optB86b-vdW+U gives a MoCs2O2S2(001) slab (No. 15) (8.7 Å thick film) (remark: doubtful: it includes the strain energy of another functional's geometry) a surface energy γ of 0.2 J m-2. GGA-PBEsol gives Ta2RuPdSn2 (I-42d) (remark: doubtful) a hole eff. mass (directional harmonic avg.) of 0.971 m_0. r2SCAN+SOC predicts that gold on the magnesium site in CuYMg (No. 57) (on 1 of 8 sublattice sites) has an energy of substitution of -1.4 eV. r2SCAN meta-GGA gives nickel on the silver site in AgAuTiMg (No. 216) (on 1 of 8 sublattice sites) a lattice parameter along the a axis of 6.471 Å, an average nearest-neighbor distance at the 8-coordinate dopant site of 2.684 Å and a ΔV/V (per-atom volumes) of -1.221 %. HSEsol gives ordered NaIn0.5Ga0.5S2 (No. 82) a calculated band-gap energy of 3.4 eV. PET-OMAD-S (machine-learned potential) gives an ordered Hg0.5Mg0.5Te(11-20) slab (No. 160) (9.2 Å thick film) a surface energy γ of 0.2 J m-2. r2SCAN meta-GGA gives NiLaBaO4 (No. 63) a ΔHf of -2.6 eV per atom. r2SCAN+rVV10 predicts that CrHfCN (P3m1) has a density of electronic states g(E) within roughly 0.4 eV on either side of the Fermi level of 0.219 states/eV per atom, an electron spin polarization in an energy window around EF of 51.40 % and a largest single-site spin moment (m_max) of 2.571 μ_B. BEEF-vdW predicts that Ga12Cu2LaSr (No. 139) (remark: doubtful: it includes the strain energy of another functional's geometry) has a ΔHf of -0.3 eV per atom. r2SCAN+rVV10 gives ReOCl4 (No. 79) a lattice parameter along the a axis of 8.349 Å and a lattice parameter c of 3.979 Å. r2SCAN+D3(BJ)-ATM gives TaZrSrBaO6 (No. 216) a calculated band-gap energy of 0.0 eV. GGA-PBEsol gives antimony on the ruthenium site in 6H-perovskite Ru2Ba3NaO9 (on 1 of 4 sublattice sites) (remark: not the ground state) an energy of substitution of -1.4 eV. r2SCAN+rVV10 predicts that phosphorus on the antimony site in SnSb2Te4 (No. 166) (on 1 of 8 sublattice sites) has an energy of substitution of 1.0 eV. optB88-vdW predicts that a PdBaP(11-20) slab (No. 187) (4.2 Å thick film) has a workfunction of 2.8 eV. r2SCAN meta-GGA predicts that titanium on the germanium site in CoFe2Ge (No. 216) (on 1 of 8 sublattice sites) (remark: doubtful) has a density of electronic states g(E) within roughly 0.4 eV on either side of the Fermi level of 0.626 states/eV per atom, an electron spin polarization in an energy window around EF of -38.16 %, a cell spin magnetic moment of 47.48 μ_B and a largest single-site spin moment (m_max) of 2.956 μ_B. r2SCAN+D3(BJ) gives a two-dimensional crystal of VSe2 (No. 160) (1L) a largest single-site spin moment (m_max) of 1.113 μ_B. r2SCAN meta-GGA predicts that a neutral palladium vacancy in PdPt6Mg (No. 225) (pure-element reservoirs, 32-atom supercell) (remark: doubtful) has a formation enthalpy of 1.4 eV. DFT-LDA predicts that iron on the palladium site in InPd3Mg3 (No. 166) (on 1 of 12 sublattice sites) has a density of electronic states g(E) within roughly 0.4 eV on either side of the Fermi level of 0.430 states/eV per atom, an electron spin polarization in an energy window around EF of -19.79 %, a cell spin magnetic moment of 1.756 μ_B and a largest single-site spin moment (m_max) of 2.170 μ_B. r2SCAN meta-GGA gives a ZnMoZrHf(110) slab (No. 216) (7.0 Å thick film) a surface energy γ of 2.0 J m-2. SOGGA predicts that Ir12VSc3 (No. 229) has a ΔHf of -0.6 eV per atom. HSE06 hybrid DFT predicts that neutral oxygen in an interstitial position in Si3C (No. 63) (32-atom supercell) has a density of electronic states g(E) within roughly 0.4 eV on either side of the Fermi level of 0.035 states/eV per atom. HSE06 hybrid DFT gives GaZn2LaGe (No. 44) a density of electronic states g(E) within roughly 0.2 eV on either side of the Fermi level of 0.226 states/eV per atom. HSE06 hybrid DFT predicts that a NiCo4Fe(11-20) slab (No. 156) (7.4 Å thick film) (remark: doubtful: it includes the strain energy of another functional's geometry) has a surface energy γ of 1.2 J m-2. r2SCAN meta-GGA gives Cd5SeTe4 (Cm) a lattice parameter along the a axis of 7.917 Å, a b of 22.90 Å and a lattice parameter c of 4.578 Å.